wet-etch intermediate for aqueous cleavage of the Si-O bond in Si(CH3)(OH)2-OSiH3, a cluster model of carbon-doped oxide low-k, by HF2⁻, 6 further explicit waters, etchant at 1 mol/L, associative path; at this point: adduct by ωB97M-V/SMD//B3LYP-D4 → Si-O Wiberg bond order (bond to the leaving group) 0.55, intrinsic atomic orbital charge on the central Si 1.80 e, intrinsic atomic orbital charge on the leaving O -1.04 e, Si-F Wiberg bond order (new bond) 0.40
second transition state in the aqueous cleavage of the Si-O bond of Si(OH)3-OAl(OH)3⁻ (a cluster model of a silicate of Al) by acid hydrolysis with H3O⁺, 3 further explicit waters, etchant at 1 mol/L, associative path; at this point: Si-O breaks and 2 H transfers by ωB97M-V/SMD//B3LYP-D4 → Si-O Wiberg bond order (bond to the leaving group) 0.36, intrinsic atomic orbital charge on the central Si 1.88 e, intrinsic atomic orbital charge on the leaving O -0.87 e
the fourth transition state in the aqueous cleavage of the Si-O bond of SiF3-OGa(OH)2(H2O) (a cluster model of a silicate of Ga) by H3PO4, 3 further explicit waters, etchant at 1 mol/L, associative path; at this point: 2 H transfers by ωB97M-V/SMD//B3LYP-D4 → Si-O Wiberg bond order (bond to the leaving group) 0.46, intrinsic atomic orbital charge on the central Si 1.94 e, intrinsic atomic orbital charge on the leaving O -0.82 e
second intermediate in the aqueous cleavage of the Si-O bond of Si(CF3)(OH)2-OSiH3 (a cluster model of a low-k film or a silane's monolayer) by acid hydrolysis with H3O⁺, 3 further explicit waters, etchant at 1 mol/L, associative path; at this point: adduct by ωB97M-V/SMD//B3LYP-D4 → Si-O Wiberg bond order (bond to the leaving group) 0.43, intrinsic atomic orbital charge on the central Si 1.75 e, intrinsic atomic orbital charge on the leaving O -0.84 e
the intermediate in the aqueous cleavage of the Si-O bond of Si(OH)2F-OSi(OH)3 (a cluster model of SiO2) by water, no further explicit waters, etchant at 1 mol/L, associative path; at this point: adduct by ωB97M-V/SMD//B3LYP-D4 → Si-O Wiberg bond order (bond to the leaving group) 0.68, intrinsic atomic orbital charge on the central Si 1.96 e, intrinsic atomic orbital charge on the leaving O -1.03 e
the first transition state in the aqueous cleavage of the Si-O bond of Si(CH3)2(OH)-OSiH3 (a cluster model of a low-k organosilicate) by HF2⁻ with NH4⁺, 3 further explicit waters, etchant at 1 mol/L, its parts already together, associative path; at this point: Si-F forms by ωB97M-V/SMD//B3LYP-D4 → Si-O Wiberg bond order (bond to the leaving group) 0.57, intrinsic atomic orbital charge on the central Si 1.69 e, intrinsic atomic orbital charge on the leaving O -1.01 e, Si-F Wiberg bond order (forming bond) 0.23
the first transition state in the aqueous cleavage of the Si-O bond of Si(OH)F2-OSi(OH)3 (a cluster model of SiO2) by OH⁻ with N(CH3)4⁺, 3 further explicit waters, etchant at 1 mol/L, its parts already together, associative path; at this point: Si-O forms by ωB97M-V/SMD//B3LYP-D4 → Si-O Wiberg bond order (bond to the leaving group) 0.75, intrinsic atomic orbital charge on the central Si 2.00 e, intrinsic atomic orbital charge on the leaving O -1.03 e, Si-O Wiberg bond order (forming bond) 0.27
third intermediate in the aqueous cleavage of the Si-O bond of Si(NH2)2(OH)-OSiH3 (a cluster model of silicon oxynitride) by H3PO4 with H3O⁺, 3 further explicit waters, etchant at 1 mol/L, its parts already together, associative path; at this point: adduct by ωB97M-V/SMD//B3LYP-D4 → Si-O Wiberg bond order (bond to the leaving group) 0.76, intrinsic atomic orbital charge on the central Si 1.87 e, intrinsic atomic orbital charge on the leaving O -1.00 e
transition state in the aqueous cleavage of the Si-O bond of Si(CH3)2-O in the ring Si(CH3)2O(SiH2O) (a cluster model of a low-k organosilicate) by OH⁻, 3 further explicit waters, etchant at 1 mol/L, direct path with no adduct; at this point: Si-O forms, Si-O breaks and H transfer by ωB97M-V/SMD//B3LYP-D4 → Si-O Wiberg bond order (bond to the leaving group) 0.64, intrinsic atomic orbital charge on the central Si 1.69 e, intrinsic atomic orbital charge on the leaving O -1.05 e, Si-O Wiberg bond order (forming bond) 0.06
TS1 for Si–O bond cleavage in Si(OH)2F-OSiH3 (SiO2 cluster model) by aqueous HF2⁻, 1 further explicit water, etchant at 1 mol/L, associative path; at this point: Si-F forms by ωB97M-V/SMD//B3LYP-D4 → Si-O Wiberg bond order (bond to the leaving group) 0.70, intrinsic atomic orbital charge on the central Si 1.96 e, intrinsic atomic orbital charge on the leaving O -1.02 e, Si-F Wiberg bond order (forming bond) 0.21
the second intermediate in the aqueous cleavage of the Si-O bond of Si(OSiH3)(OH)2-OH (a cluster model of SiO2) by HF2⁻ with NH4⁺, 3 further explicit waters, etchant at 1 mol/L, its parts already together, associative path; at this point: adduct by ωB97M-V/SMD//B3LYP-D4 → Si-O Wiberg bond order (bond to the leaving group) 0.73, intrinsic atomic orbital charge on the central Si 1.92 e, intrinsic atomic orbital charge on the leaving O -0.92 e, Si-F Wiberg bond order (new bond) 0.50
third intermediate in the aqueous cleavage of the Si-O bond of Si(NH2)2(OH)-OSiH3 (a cluster model of silicon oxynitride) by HF with HCl, 3 further explicit waters, etchant at 1 mol/L, its parts already together, associative path; at this point: adduct by ωB97M-V/SMD//B3LYP-D4 → Si-O Wiberg bond order (bond to the leaving group) 0.70, intrinsic atomic orbital charge on the central Si 1.91 e, intrinsic atomic orbital charge on the leaving O -1.02 e, Si-F Wiberg bond order (new bond) 0.59